Calculated properties

## Sn2O3 [R-3]
r2SCAN meta-GGA results
volumetric mass density: 5.34 g/cm³
signed distance to the hull of all other phases (positive above): 58 meV atom⁻¹
atomization energy per atom: 4.59 eV/atom

## CuAu-I-type platinum manganese(1 0 1)
RPBE results
remark: on (101), O next to Mn, H to Pt
RPBE activation energy for H$_{2}$O dissociation from the gas phase: 0.38 eV
dissociation barrier of adsorbed H$_{2}$O (RPBE): 0.60 eV
RPBE energy of the H$_{2}$O dissociation transition state relative to the gas-phase molecule and clean surface: 0.38 eV
DFT-RPBE energy of side-by-side H$_{2}$O dissociation products: -0.46 eV

## K$_{2}$CeO$_{3}$ [C2/m, no. 12]
HSE06 hybrid DFT results
calculated band-gap energy: 4.2 eV

## CuCdAlTe3 [Cm], neutral Te vacancy, Te-rich
r²SCAN+rVV10 results
E$_{f}$: 2.6 eV

## Sc3Ni2In4 [P-6]
r2SCAN meta-GGA results
formation energy per atom: -0.5 eV/atom

## ScTaN2 [P63/mmc], (10-10) surface
r2SCAN meta-GGA results
F adsorption energy (r2SCAN): -2.748 eV

## La3SbTe2 [Immm]
r²SCAN+rVV10 results
atomic volume: 34 Å³ per atom

## NH4PbI3 [Pnma]
derived from HSE06, and from the study of self-trapping (r²SCAN+rVV10, with the carrier's self-interaction removed) results
calculated E$_{g}$ − STH level depth: 2.19 eV